First-principles data

tetragonal Zr₃GeO₈ in I4̄2m, tetragonal was studied in r2SCAN, where its ρ_calc equals 5.97 g/cm3 and its cohesive energy of the solid equals 6.91 eV/atom.